Calculations on Zr at the coincidence interface of Rh(111) with N-terminated TiN(111) (most stable site, one solute atom per 1.00 nm², matched at 16:13 surface cells, rotated by 13.9°, TiN strained by -0.4% and -0.4%) with r2SCAN meta-GGA (remark: an idealized interface, with no sites tried inside the TiN) yield a nearest N neighbour distance from the Zr solute of 2.17 Å, a nearest Rh neighbour distance from the Zr solute of 2.64 Å, a Bader charge of the zirconium solute of 1.93 e and an atomic volume of the Zr solute (Voronoi) of 12.9 Å3.